DFT results

Calculations on B2 IrAl with RPBE (remark: not checked against measurements) yield a ballistic conductance per area (across the (001) plane) of 0.343 ×10¹⁵ S/m², a ballistic conductance per area (across the (110) plane) of 0.322 ×10¹⁵ S/m², a ballistic conductance per area (across the (111) plane) of 0.325 ×10¹⁵ S/m² and a ballistic conductance per area (mean over all planes) of 0.328 ×10¹⁵ S/m². With DFT-PBEsol, we obtain for Au1 Li2 Sn2 (No. 141) (r2SCAN-relaxed structure) a ballistic conductance per area (across the (001) plane) of 0.334 ×10¹⁵ S/m², a ballistic conductance per area (across the (100) plane) of 0.423 ×10¹⁵ S/m², a ballistic conductance per area (across the (110) plane) of 0.430 ×10¹⁵ S/m², a ballistic conductance per area (across the (101) plane) of 0.422 ×10¹⁵ S/m² and a ballistic conductance per area (across the (111) plane) of 0.428 ×10¹⁵ S/m². Calculations on Ru1 Si1 Ti1 (No. 46) (relaxed using the r2SCAN functional, c the shortest axis and b the longest) with r²SCAN+SOC yield a ballistic conductance per area (across the (111) plane) of 0.235 ×10¹⁵ S/m². With DFT-r2SCAN, we obtain for Ba1 Pt1 Sn3 (No. 107) (r2SCAN-relaxed structure) a ballistic conductance per area (across the (001) plane) of 0.287 ×10¹⁵ S/m², a ballistic conductance per area (across the (100) plane) of 0.367 ×10¹⁵ S/m², a ballistic conductance per area (across the (110) plane) of 0.364 ×10¹⁵ S/m², a ballistic conductance per area (across the (101) plane) of 0.364 ×10¹⁵ S/m² and a ballistic conductance per area (across the (111) plane) of 0.363 ×10¹⁵ S/m². Calculations on K2 Mg5 Sn3 (No. 139) (r2SCAN-relaxed structure) with DFT-PBEsol yield a ballistic conductance per area (across the (001) plane) of 0.0291 ×10¹⁵ S/m², a ballistic conductance per area (across the (100) plane) of 0.196 ×10¹⁵ S/m², a ballistic conductance per area (across the (110) plane) of 0.206 ×10¹⁵ S/m², a ballistic conductance per area (across the (101) plane) of 0.192 ×10¹⁵ S/m² and a ballistic conductance per area (across the (111) plane) of 0.204 ×10¹⁵ S/m². Calculations on BaRu3Sn6 (Cmcm) (r2SCAN structure, axes c < a < b) with DFT-PBEsol yield a ballistic conductance per area (across the (111) plane) of 0.298 ×10¹⁵ S/m². With LAK, we obtain for Zr5AgPb3 (P63/mcm) (r2SCAN structure) a ballistic conductance per area (across the (0001) plane) of 0.506 ×10¹⁵ S/m², a ballistic conductance per area (across the (10-10) plane) of 0.213 ×10¹⁵ S/m², a ballistic conductance per area (across the (11-20) plane) of 0.215 ×10¹⁵ S/m² and a ballistic conductance per area (across the (10-11) plane) of 0.419 ×10¹⁵ S/m². With LAK, we obtain for gamma-Nb4N3 (r2SCAN-relaxed structure) a ballistic conductance per area (across the (001) plane) of 0.538 ×10¹⁵ S/m², a ballistic conductance per area (across the (100) plane) of 0.753 ×10¹⁵ S/m², a ballistic conductance per area (across the (110) plane) of 0.714 ×10¹⁵ S/m², a ballistic conductance per area (across the (101) plane) of 0.744 ×10¹⁵ S/m² and a ballistic conductance per area (across the (111) plane) of 0.723 ×10¹⁵ S/m². With DFT-r2SCAN, we obtain for D022 titanium trialuminide (r2SCAN-relaxed structure) a ballistic conductance per area (across the (001) plane) of 0.498 ×10¹⁵ S/m², a ballistic conductance per area (across the (100) plane) of 0.550 ×10¹⁵ S/m², a ballistic conductance per area (across the (110) plane) of 0.494 ×10¹⁵ S/m², a ballistic conductance per area (across the (101) plane) of 0.545 ×10¹⁵ S/m² and a ballistic conductance per area (across the (111) plane) of 0.504 ×10¹⁵ S/m². Calculations on Au1 La1 Sb1 (No. 194) (r2SCAN-relaxed structure) with LAK (remark: without dispersion, so weakly bound layers or chains may lie too far apart; its Fermi surface is small, so slight doping could change this greatly) yield a ballistic conductance per area (across the (0001) plane) of 0.0136 ×10¹⁵ S/m², a ballistic conductance per area (across the (10-10) plane) of 0.0196 ×10¹⁵ S/m², a ballistic conductance per area (across the (11-20) plane) of 0.0195 ×10¹⁵ S/m² and a ballistic conductance per area (across the (10-11) plane) of 0.0194 ×10¹⁵ S/m². Calculations on Ge1 Nb1 Ni1 (No. 62) (geometry optimized at the r²SCAN level, axis convention b < a < c) with DFT-r2SCAN yield a ballistic conductance per area (across the (111) plane) of 0.360 ×10¹⁵ S/m². With LAK, we obtain for Ge1 Nb1 Pt1 (No. 62) (geometry optimized at the r²SCAN level, axis convention b < a < c) a ballistic conductance per area (across the (001) plane) of 0.394 ×10¹⁵ S/m², a ballistic conductance per area (across the (100) plane) of 0.360 ×10¹⁵ S/m², a ballistic conductance per area (across the (010) plane) of 0.362 ×10¹⁵ S/m², a ballistic conductance per area (across the (110) plane) of 0.354 ×10¹⁵ S/m², a ballistic conductance per area (across the (101) plane) of 0.375 ×10¹⁵ S/m² and a ballistic conductance per area (across the (011) plane) of 0.359 ×10¹⁵ S/m². With LAK, we obtain for YRh5 (P6/mmm) (r2SCAN structure) a ballistic conductance per area (across the (0001) plane) of 1.15 ×10¹⁵ S/m², a ballistic conductance per area (across the (10-10) plane) of 0.859 ×10¹⁵ S/m², a ballistic conductance per area (across the (11-20) plane) of 0.896 ×10¹⁵ S/m² and a ballistic conductance per area (across the (10-11) plane) of 1.12 ×10¹⁵ S/m². Calculations on Ni1 P1 Ta1 (No. 62) (geometry optimized at the r²SCAN level, axis convention b < a < c) with DFT-PBEsol yield a ballistic conductance per area (across the (111) plane) of 0.184 ×10¹⁵ S/m². With DFT-HSE06, we obtain for NiAs-type CuSn (remark: not checked against measurements) a ballistic conductance per area (across the (0001) plane) of 0.811 ×10¹⁵ S/m², a ballistic conductance per area (across the (10-10) plane) of 0.850 ×10¹⁵ S/m², a ballistic conductance per area (across the (11-20) plane) of 0.852 ×10¹⁵ S/m², a ballistic conductance per area (across the (10-11) plane) of 0.823 ×10¹⁵ S/m² and a ballistic conductance per area (mean over all planes) of 0.823 ×10¹⁵ S/m². With DFT-PBEsol, we obtain for La1 Ni1 Si2 (No. 63) (relaxed using the r2SCAN functional, c the shortest axis and b the longest) a ballistic conductance per area (across the (001) plane) of 0.590 ×10¹⁵ S/m², a ballistic conductance per area (across the (100) plane) of 0.526 ×10¹⁵ S/m², a ballistic conductance per area (across the (010) plane) of 0.363 ×10¹⁵ S/m², a ballistic conductance per area (across the (110) plane) of 0.521 ×10¹⁵ S/m², a ballistic conductance per area (across the (101) plane) of 0.550 ×10¹⁵ S/m² and a ballistic conductance per area (across the (011) plane) of 0.581 ×10¹⁵ S/m². Calculations on MoGe2 (molybdenum digermanide) (No. 62) (geometry optimized at the r²SCAN level, axis convention b < a < c) with LAK yield a ballistic conductance per area (across the (111) plane) of 0.0603 ×10¹⁵ S/m². With LAK, we obtain for Li2AgSn (Fm-3m) (r2SCAN structure) (remark: the lattice has imaginary phonons at 295 K in one or more functionals) a ballistic conductance per area (across the (001) plane) of 0.661 ×10¹⁵ S/m², a ballistic conductance per area (across the (110) plane) of 0.691 ×10¹⁵ S/m² and a ballistic conductance per area (across the (111) plane) of 0.703 ×10¹⁵ S/m². Calculations on YB6 (Pm-3m) (r2SCAN structure) with DFT-HSE06 yield a ballistic conductance per area (across the (001) plane) of 0.498 ×10¹⁵ S/m², a ballistic conductance per area (across the (110) plane) of 0.459 ×10¹⁵ S/m² and a ballistic conductance per area (across the (111) plane) of 0.469 ×10¹⁵ S/m². With DFT-PBEsol, we obtain for Au3In2 (P-3m1) (r2SCAN structure) (remark: the lattice has imaginary phonons at 295 K in one or more functionals) a ballistic conductance per area (across the (0001) plane) of 0.540 ×10¹⁵ S/m², a ballistic conductance per area (across the (10-10) plane) of 0.620 ×10¹⁵ S/m², a ballistic conductance per area (across the (11-20) plane) of 0.604 ×10¹⁵ S/m² and a ballistic conductance per area (across the (10-11) plane) of 0.617 ×10¹⁵ S/m². With r²SCAN+SOC, we obtain for La2Zn3Ge6 (Cmcm) (r2SCAN structure, axes c < a < b) a ballistic conductance per area (across the (111) plane) of 0.210 ×10¹⁵ S/m². With DFT-PBEsol, we obtain for AlB2-type MgB2 (P6/mmm) (r2SCAN structure) a ballistic conductance per area (across the (0001) plane) of 0.712 ×10¹⁵ S/m², a ballistic conductance per area (across the (10-10) plane) of 0.861 ×10¹⁵ S/m², a ballistic conductance per area (across the (11-20) plane) of 0.862 ×10¹⁵ S/m² and a ballistic conductance per area (across the (10-11) plane) of 0.829 ×10¹⁵ S/m². With r²SCAN+SOC, we obtain for Ag2 La1 (No. 74) (r²SCAN geometry, a < b < c setting) a ballistic conductance per area (across the (001) plane) of 0.473 ×10¹⁵ S/m², a ballistic conductance per area (across the (100) plane) of 0.537 ×10¹⁵ S/m², a ballistic conductance per area (across the (010) plane) of 0.423 ×10¹⁵ S/m², a ballistic conductance per area (across the (110) plane) of 0.522 ×10¹⁵ S/m², a ballistic conductance per area (across the (101) plane) of 0.526 ×10¹⁵ S/m² and a ballistic conductance per area (across the (011) plane) of 0.467 ×10¹⁵ S/m². With DFT-r2SCAN, we obtain for Co1 Nb4 P1 (No. 124) (r2SCAN-relaxed structure) a ballistic conductance per area (across the (001) plane) of 0.397 ×10¹⁵ S/m², a ballistic conductance per area (across the (100) plane) of 0.347 ×10¹⁵ S/m², a ballistic conductance per area (across the (110) plane) of 0.359 ×10¹⁵ S/m², a ballistic conductance per area (across the (101) plane) of 0.390 ×10¹⁵ S/m² and a ballistic conductance per area (across the (111) plane) of 0.386 ×10¹⁵ S/m². With r²SCAN+SOC, we obtain for NiAs-type platinum monobismuthide (remark: not checked against measurements) a ballistic conductance per area (across the (0001) plane) of 0.622 ×10¹⁵ S/m², a ballistic conductance per area (across the (10-10) plane) of 0.723 ×10¹⁵ S/m², a ballistic conductance per area (across the (11-20) plane) of 0.742 ×10¹⁵ S/m², a ballistic conductance per area (across the (10-11) plane) of 0.693 ×10¹⁵ S/m² and a ballistic conductance per area (mean over all planes) of 0.689 ×10¹⁵ S/m². With DFT-HSE06, we obtain for C1 Ru3 Sc1 (No. 221) (remark: not checked against measurements) a ballistic conductance per area (across the (001) plane) of 0.525 ×10¹⁵ S/m², a ballistic conductance per area (across the (110) plane) of 0.474 ×10¹⁵ S/m², a ballistic conductance per area (across the (111) plane) of 0.478 ×10¹⁵ S/m² and a ballistic conductance per area (mean over all planes) of 0.491 ×10¹⁵ S/m². Calculations on Al1 La1 Pt1 (No. 62) (geometry optimized at the r²SCAN level, axis convention b < a < c) with DFT-r2SCAN yield a ballistic conductance per area (across the (111) plane) of 0.262 ×10¹⁵ S/m². Calculations on Lu1 Tl3 (No. 221) (r2SCAN-relaxed structure) with DFT-PBEsol yield a ballistic conductance per area (across the (001) plane) of 0.697 ×10¹⁵ S/m², a ballistic conductance per area (across the (110) plane) of 0.712 ×10¹⁵ S/m² and a ballistic conductance per area (across the (111) plane) of 0.698 ×10¹⁵ S/m². Calculations on LuPd3 (Pm-3m) (r2SCAN structure) with LAK yield a ballistic conductance per area (across the (001) plane) of 0.449 ×10¹⁵ S/m², a ballistic conductance per area (across the (110) plane) of 0.479 ×10¹⁵ S/m² and a ballistic conductance per area (across the (111) plane) of 0.509 ×10¹⁵ S/m². With r²SCAN+SOC, we obtain for NiAs-type PtSb (P63/mmc) (r2SCAN structure) a ballistic conductance per area (across the (0001) plane) of 0.646 ×10¹⁵ S/m², a ballistic conductance per area (across the (10-10) plane) of 0.655 ×10¹⁵ S/m², a ballistic conductance per area (across the (11-20) plane) of 0.665 ×10¹⁵ S/m² and a ballistic conductance per area (across the (10-11) plane) of 0.644 ×10¹⁵ S/m². Calculations on γ-titanium aluminide with r²SCAN (VASP) (remark: not checked against measurements) yield a ballistic conductance per area (across the (001) plane) of 0.707 ×10¹⁵ S/m², a ballistic conductance per area (across the (100) plane) of 0.831 ×10¹⁵ S/m², a ballistic conductance per area (across the (110) plane) of 0.835 ×10¹⁵ S/m², a ballistic conductance per area (across the (101) plane) of 0.826 ×10¹⁵ S/m², a ballistic conductance per area (across the (111) plane) of 0.835 ×10¹⁵ S/m² and a ballistic conductance per area (mean over all planes) of 0.819 ×10¹⁵ S/m². Calculations on L12 VRh3 (r2SCAN-relaxed structure) with LAK yield a ballistic conductance per area (across the (001) plane) of 0.832 ×10¹⁵ S/m², a ballistic conductance per area (across the (110) plane) of 0.773 ×10¹⁵ S/m² and a ballistic conductance per area (across the (111) plane) of 0.789 ×10¹⁵ S/m².